Compound	System	Method	Remark	Result
C on O's site in a stack of amorphous HfO2 between TiN(001) electrodes with 5.2 more O per nm²	in the electrode's outer plane at interface 1, at a site bonded to 1 Hf + 1 Ti, 8.6×10¹³ per cm²	r2SCAN	one site in one model; the defect moves or rebonds away from this site; includes a wider rearrangement of the stack; not checked against measurements	formation energy for an electron chemical potential equal to the electrode Fermi level, using graphite and gas-phase O2 molecules as references 5.88 eV
F on O's site in a stack of amorphous HfO2 and amorphous SiO2 between TiN(001) electrodes with 1.7 more O per nm²	interface 1 (electrode/a-HfO2), 2.1 Å from the electrode's outer plane, site bound to 2 Hf + 1 Ti, 8.6×10¹³ /cm²	LAK	one site in one model; not checked against measurements	E_f(EF,electrode) relative to molecular F2 and molecular O2 0.40 eV
extra O atom at an interstitial site in a stack of monoclinic HfO2(010) between W(110) electrodes	separation of 1.6 Å from the electrode's top atomic plane facing interface 2, areal concentration 9.4×10¹³ cm⁻²	PBEsol	one site in one model; not checked against measurements	formation energy with EF at the electrode Fermi level, relative to O2 molecules -4.29 eV
Ti on Si's site in a stack of amorphous SiO2 between Ru(0001) electrodes with 1.1 more O per nm²	2.6 Å from the outermost electrode plane at interface 1, site bonded to 4 O, 10.5×10¹³ cm⁻²	PBEsol	one site in one model; not checked against measurements	formation energy at the electrode's Fermi level (against hcp Ti and Si) -1.04 eV
Al at the position of one Hf atom in amorphous HfO2 between Pt(111) electrodes	in a-HfO2, 3.1 Å from the outermost atomic plane of the electrode at interface 1, coordinated by 6 O, 9.9×10¹³ cm⁻²	PBEsol	one site in one model; not checked against measurements	E_f(EF = electrode Fermi level) vs. fcc Al and hcp Hf 2.25 eV
Ti substituting for Al in a stack of amorphous Al2O3 sandwiched between TiN(001) electrodes, with 5.2 nm⁻² of excess O	2.2 Å from the outermost atomic plane of the electrode at interface 1, coordinated by 1 N and 5 O, 8.6×10¹³ cm⁻²	HSE06	one site in one model; a hybrid's energy for a metal is a doubtful reference; not checked against measurements	formation energy at the electrode's Fermi level (against hcp Ti and fcc Al) -0.81 eV
TiN(111)/orthorhombic Hf0.5Zr0.5O2/TiN(111) heterostructure with one O atom replaced by N	1.4 Å from the outermost atomic plane of the electrode at interface 2, coordinated by 2 Hf and 3 Ti, 6.3×10¹³ cm⁻²	LAK	one site in one model; far spins add noise; not checked against measurements	E_f(EF,electrode) relative to molecular N2 and molecular O2 2.11 eV
O_i in a supercell of m-ZrO2(010) between TiN(001) electrode slabs with an added 5.5 O per nm²	separation of 2.5 Å from the electrode's top atomic plane facing interface 1, areal concentration 9.2×10¹³ cm⁻²	r2SCAN	one site in one model; not checked against measurements	formation energy with EF at the electrode Fermi level, relative to O2 molecules -1.93 eV
Si_Hf defect in an MIM stack of orthorhombic Hf0.5Zr0.5O2 between W(001) electrodes	1.0 Å from the outermost electrode plane at interface 1, site bonded to 6 O, 7.5×10¹³ cm⁻²	HSE06	one site in one model; the defect moves or rebonds away from this site; includes a wider rearrangement of the stack; a hybrid's energy for a metal is a doubtful reference; not checked against measurements	defect formation energy at the Fermi level of the electrode, relative to Si and hcp Hf 1.67 eV
interstitial H in a stack of amorphous HfO2 between TaN(001) electrodes	3.2 Å inside the electrode from interface 1, 8.0×10¹³ per cm²	LAK	one site in one model; includes a wider rearrangement of the stack; not checked against measurements	formation energy with EF at the electrode Fermi level, relative to H2 molecules 1.57 eV
oxygen vacancy in TaN(001)/a-SiO2/TaN(001) stack with oxygen content raised by 4.0 atoms per nm²	2.0 Å from the outermost atomic plane of the electrode at interface 2, coordinated by 1 Si and 1 Ta, 8.0×10¹³ cm⁻²	PBEsol	one site in one model; not checked against measurements	formation energy with EF at the electrode Fermi level, relative to O2 molecules 5.27 eV; energy to move O from this site to the nearer interface (negative if favorable) 1.84 eV
La substituting for Hf in a TaC(001)/monoclinic HfO2(001)/TaC(001) stack	2.6 Å from the outermost atomic plane of the electrode at interface 1, coordinated by 1 C and 5 O, 7.5×10¹³ cm⁻²	r2SCAN	one site in one model; includes another atom's leaving its site; not checked against measurements	formation energy at the electrode Fermi level, referenced to dhcp La and hcp Hf -0.37 eV
an O vacancy in a stack of amorphous Ta2O5 between TiN(001) electrodes with 5.2 more O per nm²	1.9 Å from the electrode's outer plane at interface 2, at a site bonded to 1 Ta + 1 Ti, 8.6×10¹³ per cm²	LAK	one site in one model; only metastable here; not checked against measurements	formation energy with EF at the electrode Fermi level, relative to O2 molecules 3.45 eV; scavenging energy to move this site's O into the electrode (negative if favourable), on an inner site of the electrode's N, which is pushed towards the interface or into it 3.80 eV; ΔE(O at this site + existing V_N in electrode → O on the N site), negative if downhill -1.15 eV; energy to move O from this site to the nearer interface (negative if favorable) 0.08 eV
Si on Al's site in a stack of amorphous Al2O3 between Mo(110) electrodes with 6.2 more O per nm²	2.9 Å from the outermost electrode plane at interface 1, site bonded to 5 O, 8.9×10¹³ cm⁻²	LAK	one site in one model; includes another atom's leaving its site; includes a wider rearrangement of the stack; not checked against measurements	formation energy at the electrode's Fermi level (against Si and fcc Al) 0.53 eV
oxygen vacancy in TiN(001)/a-SiO2/TiN(001) stack with oxygen content raised by 1.7 atoms per nm²	in a-SiO2, 8.5 Å from the outermost atomic plane of the electrode at interface 1, coordinated by 2 Si, 8.6×10¹³ cm⁻²	HSE06	one site in one model; not checked against measurements	formation energy with EF at the electrode Fermi level, relative to O2 molecules 5.35 eV; scavenging energy to move this site's O into the electrode (negative if favourable), on an inner site of the electrode's N, which is pushed towards the interface or into it 3.78 eV; ΔE(O at this site + existing V_N in electrode → O on the N site), negative if downhill 1.21 eV; energy to move O from this site to the nearer interface (negative if favorable) 1.46 eV
Mg on Hf's site in a stack of monoclinic HfO2(001) between Ti3AlC(001) electrodes	2.9 Å from the electrode's outer plane at interface 1, at a site bonded to 6 O, 7.5×10¹³ per cm²	LAK	one site in one model; far spins add noise; not checked against measurements	formation energy at the electrode's Fermi level (against hcp Mg and hcp Hf) 0.45 eV
extra O atom at an interstitial site in a stack of monoclinic HfO2(010) between Mo(110) electrodes	monoclinic HfO2 side of interface 1, 9.8 Å from the outer electrode plane, sheet density 9.4×10¹³ cm⁻²	LAK	one site in one model; the defect moves or rebonds away from this site; a lone defect's would differ; only one void was searched; not checked against measurements	formation energy with EF at the electrode Fermi level, relative to O2 molecules -2.02 eV
La on Al's site in a stack of amorphous Al2O3 between W(110) electrodes with 6.2 more O per nm²	2.9 Å from the outermost electrode plane at interface 1, site bonded to 4 O, 8.8×10¹³ cm⁻²	LAK	one site in one model; includes a wider rearrangement of the stack; not checked against measurements	formation energy at the electrode's Fermi level (against double hcp La and fcc Al) 0.38 eV
one Al atom replacing W in the W(110)/a-SiO2/W(110) structure with 1.8 added O per nm²	outermost electrode layer at interface 1, site coordinated by 2 O + 8 W, 8.8×10¹³ cm⁻²	HSE06	one site in one model; a hybrid's energy for a metal is a doubtful reference; not checked against measurements	formation energy at the electrode's Fermi level (against fcc Al and bcc W) -0.80 eV
interstitial N in a stack of amorphous SiO2 between Mo(110) electrodes with 1.8 more O per nm²	in the electrode's outer plane at interface 1, 8.9×10¹³ per cm²	r2SCAN	one site in one model; includes a wider rearrangement of the stack; not checked against measurements	formation energy with EF at the electrode Fermi level, relative to N2 molecules -1.73 eV